DFT results

Formula; Symmetry; System; Functional; Work function φ [eV]
Ti2Pd2Au (010) surface; Cmcm; -; r2SCAN; 4.44
RbNi2In9 (10-11) surface; P6/mmm; no spin; r2SCAN; 3.48
Sc3AsTe3 (100) surface; P21/m; -; r2SCAN+rVV10; 5.20
Zr2S; Pnnm; (100) surface; r2SCAN; 3.97